Calculated properties

Ta3Ge2 (100) surface [No. 127], thickness t = 6.8 Å; optPBE-vdW (remark: doubtful: it includes the strain energy of another functional's geometry); E_surf 2.08 J/m²
Mg4PdAl (100) surface [No. 97], thickness t = 16.8 Å; r²SCAN+rVV10 (remark: doubtful: it includes the strain energy of another functional's geometry); E_surf 1.10 J/m²
NiCu2Al (100) surface [No. 139], thickness t = 7.0 Å; LDA (remark: doubtful: it includes the strain energy of another functional's geometry); E_surf 2.15 J/m²
Ag3Cu7 [P4/mmm], (101) surface, 5.6 Å film; vdW-DF2 (remark: doubtful: it includes the strain energy of another functional's geometry); E_surf 0.74 J/m²
rock-salt ScSe (110) surface, thickness t = 9.5 Å; r²SCAN+D3(BJ); E_surf 1.14 J/m²
Ag2CuAl2 (010) surface [No. 44], thickness t = 3.8 Å; PET-OMat-S (machine-learned potential); E_surf 1.08 J/m²
Ag4Al [I4/m], (100) surface, 9.5 Å film; EAM (force field); E_surf 1.12 J/m²
Ca4AlSn3 [I4/mcm], (101) surface, 10.6 Å film; LDA (remark: doubtful: it includes the strain energy of another functional's geometry); E_surf 0.86 J/m²
Li2CaBr4 (110) surface [No. 12], thickness t = 12.1 Å; HSE; E_surf 0.21 J/m²
CrPtNi3 (010) surface [No. 12], thickness t = 5.4 Å; r²SCAN; E_surf 2.62 J/m²
Ti5CuAl4 (101) surface [No. 123], thickness t = 5.5 Å; HSE (remark: doubtful: it includes the strain energy of another functional's geometry); E_surf 2.30 J/m²
InGa3Al2N6 [P31m], (10-10) surface, 4.8 Å film; HSE; E_surf 2.16 J/m²
TaPd [P4/nmm], (100) surface, 6.6 Å film; CHGNet 0.3.0 (machine-learned potential); E_surf 1.76 J/m²
CaYSeS [R3m], (11-20) surface, 9.9 Å film; HISS (remark: doubtful: it includes the strain energy of another functional's geometry); E_surf 1.00 J/m²
CsBeF3 [P212121], (100) surface, 9.6 Å film; r²SCAN-L (remark: doubtful: it includes the strain energy of another functional's geometry); E_surf 0.29 J/m²
LiVSi2O6 clinopyroxene (001) surface [No. 15], thickness t = 9.9 Å; r²SCAN; E_surf 1.40 J/m²
H2InPO5 (100) surface [No. 2], thickness t = 10.4 Å; GGA-PBEsol; E_surf 0.91 J/m²
CsHIF7 (100) surface [No. 2], thickness t = 10.2 Å; GAM (remark: doubtful: it includes the strain energy of another functional's geometry); E_surf 0.15 J/m²
Ta7Rh6 (10-11) surface [No. 166], thickness t = 13.3 Å; HSE (remark: doubtful: it includes the strain energy of another functional's geometry); E_surf 2.85 J/m²
NaCd2InS4 [I-42m], (100) surface, 6.0 Å film; r²SCAN+SOC (remark: doubtful: it includes the strain energy of another functional's geometry); E_surf 0.59 J/m²
MgTe2 (010) surface [No. 58], thickness t = 7.0 Å; r²SCAN; E_surf 0.29 J/m²
AuAg4In [Cmmm], (010) surface, 12.5 Å film; GGA-PBEsol; E_surf 1.18 J/m²
ordered Mg0.5Zn0.5O (100) surface [No. 115], thickness t = 14.6 Å; r²SCAN; E_surf 1.33 J/m²
BaAu2GaAl (100) surface [No. 119], thickness t = 8.9 Å; HSE (remark: doubtful: it includes the strain energy of another functional's geometry); E_surf 0.83 J/m²